We ran transition-state theory on optB88-vdW//r2SCAN+rVV10 on the reaction SiH3(NSi2H6) → SiH3* + NSi2H6* at a full inhibitor layer of aniline (bound by aniline → C6H6N* + ½ H2; 5.4 per nm²) on bare Cu(111) (1.48 nm² cell, gas at 10 Pa) (remark: not checked against measurements; from a constrained structure, not a true saddle; the top may be a constrained point on the way into the layer; with estimated vibrations) and found that its log10[k(250 °C)/s⁻¹] for the adsorbed precursor state reacting is -43.6.

We ran transition-state theory on rev-vdW-DF2//r2SCAN+rVV10 on the reaction Hf(NMe2)4 → C8H23HfN4* + H* (by C-H scission; Hf(NMe2)4 = tetrakis(dimethylamido)hafnium) at a full inhibitor layer of 1-hexene (bound by BuCHCH2 → C6H11* + ½ H2; 4.4 per nm²), less one molecule per cell, on clean Ru(0001) surface (supercell area 1.57 nm², p_gas = 10 Pa) (remark: not checked against measurements; assumes that the H is carried off; with estimated vibrations) and found that its log10 of the net rate per site in s⁻¹ at 150 °C, ignoring competing reactions is -10.9, its log10 of the net rate per site in s⁻¹ at 250 °C, ignoring competing reactions is -10.1 and its log10 of the net rate per site in s⁻¹ at 350 °C, ignoring competing reactions is -9.5.

We ran optB88-vdW//r2SCAN+rVV10 on the reaction [CHO2]* + Mo(CO)6 → [CHO2]Mo(CO)5* + CO at a full inhibitor layer of HCOOH (bound by HCOOH → CHO2* + ½ H2; 5.6 per nm²), less one molecule per cell, on TiN (100), bare (cell footprint 1.78 nm²) (remark: not checked against measurements; from a constrained structure, not a true saddle; its electronic state is in doubt) and found that its transition-state energy relative to the adsorbed state is 1.60 eV.

When the reaction Ru(dmbd)(CO)3 → C9H9O3Ru* + H* (by C-H scission; Ru(dmbd)(CO)3 = tricarbonyl(2,3-dimethylbutadiene)ruthenium) on unpassivated (010)-oriented NiSi (Pnma axes, with b the smallest lattice constant) (cell footprint 1.13 nm²) is calculated with rev-vdW-DF2//r2SCAN+rVV10 (remark: not checked against measurements; the slab has a lower form), the energy of the adsorbed products relative to the separated reactants, with surface annealing is -1.49 eV.

We ran transition-state theory on rev-vdW-DF2//r2SCAN+rVV10 on the reaction O-H* + Hf(MeCp)2Me2 → O-Hf(MeCp)Me2* + MeCpH (Hf(MeCp)2Me2 = dimethylbis(methylcyclopentadienyl)hafnium) at a full inhibitor layer of acetylacetone (enol) (bound by Hacac + OH* → C5H7O2* + H2O; 3.3 per nm²) on a-HfO2 (6.7 OH/nm²) (supercell area 1.19 nm², p_gas = 10 Pa) (remark: not checked against measurements; from a constrained structure, not a true saddle; one patch of a glass that a learned potential made; the final products' energy is unknown; with estimated vibrations) and found that its log10 of the net rate per site in s⁻¹ at 150 °C, ignoring competing reactions is -53.7, its log10 of the net rate per site in s⁻¹ at 250 °C, ignoring competing reactions is -44.0 and its log10 of the net rate per site in s⁻¹ at 350 °C, ignoring competing reactions is -37.3.

When the reaction O-H* + NiCp2 → O-Ni(C5H5)* + CpH (NiCp2 = bis(cyclopentadienyl)nickel) at a full inhibitor layer of (dimethylamino)trimethylsilane (bound by SiMe3(NMe2) + H* → SiC3H9* + C2H7N; 2.8 per nm²) on a-SiO2 (4.1 OH/nm²) (supercell area 1.45 nm², p_gas = 10 Pa) is calculated with transition-state theory on HSE06-D3(BJ)//r2SCAN+rVV10 (remark: not checked against measurements; one patch of a glass that a learned potential made; the slab has a lower form; with estimated vibrations), the log10 of the net rate per site in s⁻¹ at 150 °C, ignoring competing reactions is -26.5, the log10 of the net rate per site in s⁻¹ at 250 °C, ignoring competing reactions is -21.4 and the log10 of the net rate per site in s⁻¹ at 350 °C, ignoring competing reactions is -18.0.

We ran transition-state theory on rev-vdW-DF2//r2SCAN+rVV10 on the reaction Hf(MeCp)2Me2 → C14H19Hf* + H* (by C-H scission; Hf(MeCp)2Me2 = dimethylbis(methylcyclopentadienyl)hafnium) at a full inhibitor layer of acetic acid (bound by AcOH → C2H3O2* + ½ H2; 7.4 per nm²) on clean W(110) surface (supercell area 1.48 nm², p_gas = 10 Pa) (remark: not checked against measurements; from a constrained structure, not a true saddle; its electronic state is in doubt; the final products' energy is unknown; the inhibitors move aside, over an unknown barrier; with estimated vibrations) and found that its log10 of the net rate per site in s⁻¹ at 150 °C, ignoring competing reactions is -55.1, its log10 of the net rate per site in s⁻¹ at 250 °C, ignoring competing reactions is -45.2 and its log10 of the net rate per site in s⁻¹ at 350 °C, ignoring competing reactions is -38.4.

We ran r2SCAN+rVV10 on the reaction MoO2Cl2 → MoO2Cl* + Cl* at a full inhibitor layer of hexanethiol (bound by HexSH → C6H13S* + ½ H2; 5.9 per nm²), less one molecule per cell, on clean Mo(110) surface (cell footprint 1.54 nm²) (remark: the inhibitors move aside, over an unknown barrier; the reference layer relaxed to a lower form) and found that its Bader charge of the reacting Cl atom at the transition state is -0.65 e.

When the reaction Mo(PhEt)2 → C16H19Mo* + H* (by C-H scission; Mo(PhEt)2 = bis(ethylbenzene)molybdenum) on amorphous WO3 slab with a surface OH density of 4.1 per nm², modeling the native oxide on tungsten (cell footprint 1.46 nm²) is calculated with optB88-vdW//r2SCAN+rVV10 (remark: r2SCAN+rVV10 missed its lab check on barriers; a lower path may exist; an electron probably moves on adsorption; one patch of a glass that a learned potential made; the adsorbed molecule is an ion), the transition-state energy relative to the adsorbed state is 3.24 eV.